Computed values

Br-covered Si(111) with one adatom bound to each topmost Si, etch step (*Si)3SiBr + HCl(g) → (*Si)2SiBrCl + *SiH (HCl breaking the Si-Si back bond), 1.15 nm² cell; transition-state theory on rev-vdW-DF2//r2SCAN+rVV10 (remark: r2SCAN+rVV10 missed its lab check on barriers); decadic logarithm of the barrier-crossing frequency per vacant site in s⁻¹ from the gas at 1 Torr and 25 °C -52.4; decadic logarithm of the barrier-crossing frequency per vacant site in s⁻¹ from the gas at 1 Torr and 250 °C -29.0; decadic logarithm of the barrier-crossing frequency per vacant site in s⁻¹ from the gas at 1 Torr and 600 °C -16.5; log10 of the rate constant in s⁻¹ for passage from the adsorbed state through the TS at 25 °C -46.4; log10 of the rate constant in s⁻¹ for passage from the adsorbed state through the TS at 250 °C -22.1
otherwise H-passivated Ge(001)-2×1 surface, reaction GeCl4(g) → GeCl3* + Cl* (dissociative adsorption) at the two atoms of one dimer (bare Ge and bare Ge), 2.56 nm² cell; transition-state theory on r2SCAN+rVV10 (remark: this method missed its lab check on barriers); log10 of the number of barrier crossings per second per free site from the gas at 1 Torr, 300 °C 3.0; log10 of the number of barrier crossings per second per free site from the gas at 1 Torr, 400 °C 2.8; log10 of the number of barrier crossings per second per free site from the gas at 1 Torr, 500 °C 2.7; common logarithm of the rate constant in s⁻¹ for the adsorbed reactant to cross the barrier at 300 °C 10.4; common logarithm of the rate constant in s⁻¹ for the adsorbed reactant to cross the barrier at 400 °C 10.7; common logarithm of the rate constant in s⁻¹ for the adsorbed reactant to cross the barrier at 500 °C 10.9